| Compound | Space group | System | Functional | Remark | Result |
|---|---|---|---|---|---|
| Zn2SnSiO6 | R3 | - | PW91 | - | hole mass (harmonic mean over directions) 2.151 m_e |
| GaBP2 | R3m | under biaxial strain of +1.6% in the (0001) plane | PBE+D3 | - | hole mass (harmonic mean over directions) 0.250 m_e; energy relative to the unstrained cell 5.764 meV/atom; mean in-plane stress, positive in tension 3.501 GPa |
| Na6BiSbO8 | P2 | -3% biaxial strain in the (100) plane | PBEsol | doubtful | hole mass (harmonic mean over directions) 4.342 m_e |
| Ge2As2Te5 | P-3m1 | - | LDA | doubtful: the k-points may have missed a band edge, or a crossing of bands | hole mass (harmonic mean over directions) 0.072 m_e |
| LaBi2AlO6 | R3 | - | PW91 | doubtful | hole mass (harmonic mean over directions) 2.450 m_e |
| c-Zr3N4 | - | - | PBEsol | - | hole mass (harmonic mean over directions) 0.718 m_e |
| CdHgSTe | P2 | under biaxial strain of +3% in the (100) plane | PBE | - | hole mass (harmonic mean over directions) 0.818 m_e; energy relative to the unstrained cell 8.379 meV/atom; mean in-plane stress, positive in tension 1.569 GPa |
| K5SCl3 | P-62m | - | LDA | doubtful | hole mass (harmonic mean over directions) 1.751 m_e |
| Ge3Si7 | Imm2 | under biaxial strain of -0.8% in the (001) plane | PBEsol | doubtful: the gap is so narrow that the bands may be inverted | hole mass (harmonic mean over directions) 0.175 m_e |
| In2Ga2SSe3 | R3m | - | LAK | - | hole mass (harmonic mean over directions) 0.289 m_e |
| Pb2CdAs2 | Cmc2_1 | shear strain of +3% between the [100] and [001] directions | rev-vdW-DF2 | doubtful | hole mass (harmonic mean over directions) 0.200 m_e |
| wolframite-type MgWO4 | - | (100) biaxial strain, ε∥ = +1.6%, ε⊥ = 0 | AM05 | doubtful | hole mass (harmonic mean over directions) 2.546 m_e |
| BaPbSn2O6 | P4/mmm | +2.4% shear strain between [100] and [001] | PBEsol | doubtful | hole mass (harmonic mean over directions) 1.191 m_e |
| BN | F-43m | - | RPBE | - | hole mass (harmonic mean over directions) 0.521 m_e |
| CsKMnF6 | F-43m | - | PBEsol | doubtful | hole mass (harmonic mean over directions) 8.890 m_e |
| gamma-Ag3SI | - | - | PBE+D3(BJ) | - | hole mass (harmonic mean over directions) 1.012 m_e |
| Y4InN5 | R-3m | in the unit cell of Sc4InN5 | PBEsol | - | hole mass (harmonic mean over directions) 0.397 m_e |
| Be2YN2Cl | P-6m2 | - | GLLB-SC | doubtful | hole mass (harmonic mean over directions) 1.266 m_e |
| paraelectric LiNbO3 | - | - | PBEsol | - | hole mass (harmonic mean over directions) 1.803 m_e |
| Li2NbBiO6 | R3 | +2% [0001] uniaxial strain, lateral dimensions fixed | PBE | - | hole mass (harmonic mean over directions) 1.981 m_e; energy relative to the unstrained cell 1.349 meV/atom; uniaxial stress, positive in tension 1.701 GPa |
| InGa2AlO6 | R3 | - | PBEsol+D3(BJ) | doubtful | hole mass (harmonic mean over directions) 1.509 m_e |
| Ca3SiS | P3m1 | - | r2SCAN | doubtful | hole mass (harmonic mean over directions) 0.817 m_e |
| Mg2Hg2SeTe3 | Cm | - | PBE | doubtful: the gap is so narrow that the bands may be inverted | hole mass (harmonic mean over directions) 0.103 m_e |
| LaLuAl2O6 | I-42m | under biaxial strain of -1% in the (001) plane | PBE+D4 | - | hole mass (harmonic mean over directions) 0.975 m_e |
| WMoS4 | P-6m2 | (0001) biaxial strain, ε∥ = +2.4%, ε⊥ = 0 | GFN1-xTB (tight binding) | doubtful: it relaxed to a cell whose proportions differ from the given one's by over 8% | hole mass (harmonic mean over directions) 0.690 m_e; energy relative to the unstrained cell 12.96 meV/atom; mean in-plane stress, positive in tension 4.778 GPa |
| ScInSi2O7 | C2 | -2% biaxial strain in the (010) plane | r2SCAN+rVV10 | - | hole mass (harmonic mean over directions) 2.277 m_e |
| Ag2BrI | C2/m | +3.6% shear strain between [010] and [100] | PBE+D3(BJ) | doubtful | hole mass (harmonic mean over directions) 0.520 m_e |
| Mg2InGa3O8 | R-3m | - | PBEsol | doubtful | hole mass (harmonic mean over directions) 1.506 m_e |
| WMoO6 | P2_1 | +2% uniaxial strain parallel to [100] | PBEsol | doubtful | hole mass (harmonic mean over directions) 1.892 m_e |
| GeSi2 | Cm | at 6 GPa | AM05 | - | hole mass (harmonic mean over directions) 0.211 m_e |
| MgCd3Se4 | Amm2 | -3% uniaxial strain parallel to [100] | r2SCAN | - | hole mass (harmonic mean over directions) 0.311 m_e; energy relative to the unstrained cell 3.755 meV/atom; uniaxial stress, positive in tension -1.421 GPa |
| NaBiS2 | Cccm | - | PBEsol | doubtful | hole mass (harmonic mean over directions) 0.230 m_e |